{"compound": "Ti2MoIr", "space_group": "Fm-3m", "system": "(211) surface", "method": "r²SCAN+rVV10", "surface energy [J/m2]": 3.17}
{"compound": "MgBe₁₅Ge₁₆P₃₂", "space_group": "P4̄", "method": "HSE", "volume [Å³/atom]": 17.7}
{"compound": "Sr(AsF₆)₂", "space_group": "P4̄m2", "method": "HSE06+D3", "formation energy [eV/atom]": -2.62}
{"compound": "Sc₂Ge", "space_group": "Pnma", "method": "r²SCAN", "bulk modulus [GPa]": 73}
{"compound": "MoSb₂O₆", "space_group": "P1̄", "method": "r²SCAN", "shear modulus [GPa]": 33, "Young's modulus [GPa]": 81}
{"compound": "W₂C", "space_group": "P3̄1m", "system": "Cu at infinite dilution", "method": "r²SCAN", "heat of solution of Cu [eV]": 1.08, "heat of solution of Cu at saturation [eV]": 1.08, "change of volume by one atom of Cu [Å³]": -1.5, "excess of the heat at saturation over that from the element [eV]": 0.00}
{"compound": "YZn8Ti7F48", "space_group": "R-3", "method": "r²SCAN", "bulk modulus [GPa]": 20}
{"compound": "Ni₂Si₃", "space_group": "P6₃/mmc", "system": "interstitial Cl", "method": "r²SCAN", "remark": "with the framework broken", "binding energy of one added Cl atom [eV]": -3.02}
{"compound": "CeB₂C", "space_group": "R3̄m", "method": "r²SCAN", "elongation of the equilibrium shape": 1, "flatness of the equilibrium shape": 1.23, "share of the equilibrium shape on its main form of face [%]": 46, "mean surface energy of the equilibrium shape [J/m²]": 1.66, "formation energy of a 5 nm particle [eV per atom]": -0.439, "sphericity of the equilibrium shape": 0.92}
{"compound": "beta-MnNi(110) surface", "method": "RPBE", "adsorption energy of C by RPBE [eV]": 2.31}
{"compound": "orthorhombic Co₂Si(013) surface", "method": "r²SCAN", "adsorption energy of whole H2O in r2SCAN [eV]": -0.47}
{"compound": "Sc7Pt2Te2", "space_group": "Imm2", "method": "r²SCAN+rVV10", "shear modulus [GPa]": 39, "Young's modulus [GPa]": 101}
{"compound": "InAsO₃(0001) surface", "space_group": "R3̄", "method": "r²SCAN+rVV10", "semilocal ionisation energy [eV]": 6.13, "semilocal electron affinity [eV]": 2.83}
{"compound": "LuInO₃", "space_group": "P6₃cm", "method": "an optimally tuned hybrid (PBE-based, with a spin-orbit correction)", "theoretical excess of the least direct gap over the band gap, by the optimally tuned hybrid [eV]": 0.17}
{"compound": "ZnRuO4", "space_group": "P2/c", "system": "interstitial Zn", "method": "r²SCAN", "remark": "may include the filling of a band", "binding energy of one added Zn atom [eV]": 2.14, "voltage for one added Zn atom [V]": 1.07}
{"compound": "ZrAuZn4", "space_group": "P6/mmm", "method": "r²SCAN", "shear modulus [GPa]": 47, "Young's modulus [GPa]": 123}
{"compound": "Cu₃SbTe₄", "space_group": "I4̄2m", "method": "HSE", "net magnetic moment [μB/atom]": 0.00}
{"compound": "Mn₄Ta₂O₉", "space_group": "P3̄c1", "method": "r²SCAN+U", "electron mass in the lightest direction [mₑ]": 1.13, "electron mass in the heaviest direction [mₑ]": 1.28, "electrons' distance to the next band at their edge [eV]": 0.50, "electrons' least distance to the next band, among the states near their edge [eV]": 0.16, "distance from the electrons' edge to the other spin's [eV]": 0.00, "hole mass in the lightest direction [mₑ]": 5.17}
{"compound": "SrCaSn2", "space_group": "Pmma", "system": "(010) surface, slab: large", "method": "RPBE", "adsorption energy of CO by RPBE [eV]": -1.30}
{"compound": "HfTi₄N₆", "space_group": "Cmcm", "method": "HSE", "theoretical band gap [eV]": 0.00}
{"compound": "CaCo2Si3", "space_group": "Cmcm", "method": "r²SCAN", "theoretical band gap [eV]": 0.00}
{"compound": "Ba11Sb10", "space_group": "Immm", "system": "element: Sb, temperature: 1000, vacancies: 2", "method": "PET-MAD, by classical dynamics", "activation energy of Sb's diffusion with 2% of its sites empty, in dynamics under a universal potential [eV]": 2.01}
{"compound": "Co₃Pd₅(001) surface", "space_group": "P4/mmm", "method": "RPBE", "adsorption energy of CO by RPBE [eV]": -0.97, "adsorption energy of COOH by RPBE [eV]": -0.15, "adsorption energy of CO less that of COOH by RPBE [eV]": -0.82}
{"compound": "Ta₄C₃N(100) surface", "space_group": "Pm3̄m", "method": "r²SCAN", "adsorption energy of whole H2O in r2SCAN [eV]": -0.76}